First-principles data

Q: What does PBEsol+SOC give for Al4CN2O (No. 121)?
A: The theoretical widest DOS gap near the Fermi level EF is 1.869 eV and the theoretical HOMO-LUMO energy gap ΔEHL is 1.869 eV.